First-principles data

With BEEF-vdW, we obtain for NbZn₂Ga (P4/mmm) an energy of formation of -0.24 eV/atom.
Calculations on SiGe (P3m1) (at 1.5 GPa) with HSE06 yield a theoretical smallest direct gap of 1.394 eV.
With MACE-MPA-0 (machine-learned potential), we obtain for Na2YAgI2Br4 (P1) an energy of formation of -1.50 eV/atom.
With HSE06, we obtain for WCo₂Cu (I4/mmm) (remark: doubtful: a missing or small moment may come from starting with too little spin, or none) a lowest optical phonon at the zone centre (negative if imaginary) of 145.0 cm⁻¹.